Calculated properties

orthorhombic Sc2MgPd2 (Immm) was studied in DFT-r2SCAN, where its width of the hyperbolic region equals 0.00 eV and its mean imaginary part of the interband dielectric function from 800 to 2500 nm equals 34. Y3Pt2Ga4 (C2/m) was studied in DFT-r2SCAN, where its width of the hyperbolic region equals 0.00 eV and its mean imaginary part of the interband dielectric function from 800 to 2500 nm equals 40. hexagonal Y3Mg3Au2Zn (P-62m) was studied in DFT-r2SCAN, where its width of the hyperbolic region equals 0.00 eV and its mean imaginary part of the interband dielectric function from 800 to 2500 nm equals 36. Within DFT-r2SCAN, tetragonal NiIr4In5 (P4/mmm) is found to have a width of the hyperbolic region of 0.00 eV and a mean imaginary part of the interband dielectric function from 800 to 2500 nm of 25.